Calculated properties

1. amorphous HfO2 with 6.7 OH per nm², reaction O-H* + Hf(NMe2)4 → O-Hf(NMe2)3* + HNMe2 (Hf(NMe2)4 = tetrakis(dimethylamido)hafnium) at a full inhibitor layer of FC6H4NH2 (bound by FC6H4NH2 + OH* → C6H5NF* + H2O; 3.3 per nm²), less one molecule per cell,, 1.19 nm² cell: r2SCAN+rVV10 (remark: one patch of a glass that a learned potential made) d_TS(H–N), reacting atoms 1.40 Å, d_TS(Hf–O), reacting atoms 2.69 Å, d_TS(O–H), reacting atoms 1.14 Å, d_TS(Hf–N), reacting atoms 2.18 Å
2. pristine W(110), reaction SiH3(NiPr2) → SiH3* + NiPr2* (SiH3(NiPr2) = (diisopropylamino)silane) at a full inhibitor layer of aniline (bound by aniline → C6H6N* + ½ H2; 2.7 per nm²), 1.48 nm² periodic slab, gas held at 10 Pa: transition-state theory on r2SCAN+rVV10 (remark: not checked against measurements; from a constrained structure, not a true saddle; the inhibitors move aside, over an unknown barrier; with estimated vibrations) log₁₀ of the Arrhenius prefactor for the surface reaction starting from the adsorbed state, in s⁻¹, at 250 °C 13.1, log10[k(250 °C)/s⁻¹] for the adsorbed precursor state reacting -19.6
3. bare TiN(100), reaction [C6H6O3P]* + Ru(tmm)(CO)3 → [C6H6O3P]Ru(tmm)(CO)2* + CO (Ru(tmm)(CO)3 = tricarbonyl(trimethylenemethane)ruthenium) at a full inhibitor layer of phenylphosphonic acid (bound by PhPO3H2 → PC6H6O3* + ½ H2; 4.5 per nm²), less one molecule per cell,, 1.78 nm² cell, gas at 10 Pa: transition-state theory on rev-vdW-DF2//r2SCAN+rVV10 (remark: not checked against measurements; a higher saddle may lie on the way; with estimated vibrations) log10(r_net / s⁻¹) per site at 150 °C, competing reactions neglected -33.6, log10(r_net / s⁻¹) per site at 250 °C, competing reactions neglected -27.6, log10(r_net / s⁻¹) per site at 350 °C, competing reactions neglected -23.6
4. a-SiO2 with an OH site density of 4.1 sites/nm², (ethylcyclopentadienyl)(pyrrolyl)ruthenium adsorbed on a full inhibitor layer of (dimethylamino)trimethylsilane (bound by SiMe3(NMe2) + H* → SiC3H9* + C2H7N; 2.8 per nm²), 1.45 nm² of surface per supercell: ωB97M-V//r2SCAN+rVV10 (remark: not checked against measurements; one patch of a glass that a learned potential made; the slab has a lower form) non-dissociative adsorption energy (negative if bound) -0.75 eV
5. pristine Cu(111), reaction SiC4H11* → C4H9* + SiH* + H* at a full inhibitor layer of butylsilane (bound by SiH3(nBu) → SiC4H11* + ½ H2; 6.1 per nm²), 1.48 nm² of surface per supercell: r2SCAN+rVV10 (remark: a surface atom is also pulled from its site) net Bader charge of the reacting Cu atom at the TS 0.26 e, net Bader charge of the reacting Si atom at the TS 1.42 e, net Bader charge of the reacting C atom at the TS -0.23 e
6. a-Al2O3 with an OH site density of 7.2 sites/nm², diethylzinc adsorbed on a full inhibitor layer of aniline (bound by aniline + OH* → C6H6N* + H2O; 4.5 per nm²), 1.11 nm² of surface per supercell: transition-state theory on r2SCAN+rVV10 (remark: not checked against measurements; one patch of a glass that a learned potential made; the slab has a lower form; with estimated vibrations) base-10 logarithm of the rate constant for desorption of the intact molecule in s⁻¹ at 150 °C 12.4
7. pristine Ru(0001), reaction Ir(acac)3 → C15H20IrO6* + H* (by C-H scission; Ir(acac)3 = tris(acetylacetonato)iridium), 1.57 nm² of surface per supercell: r2SCAN+rVV10 (remark: this method missed its lab check on barriers) ΔE_TS (vs. separated reactants) -3.26 eV